Calculated properties

crystal	method	remark	log10 of the rate constant in cm³ molecule⁻¹ s⁻¹ (100 °C, high-pressure limit)	log10 of the rate constant in cm³ molecule⁻¹ s⁻¹ (200 °C, high-pressure limit)	log10 of the rate constant in cm³ molecule⁻¹ s⁻¹ (300 °C, high-pressure limit)	log10 of the rate constant in cm³ molecule⁻¹ s⁻¹ (400 °C, high-pressure limit)
reaction SiH₃N(CH₃)₂(g) + SiH₄(g) → CH₃N(CH₃)SiH₂SiH₃(g) + H₂(g)	transition-state theory with Eckart tunneling on PW6B95-D3(BJ)//ωB97X-D3(BJ)	not checked against measurements	-43.8	-37.5	-33.4	-30.4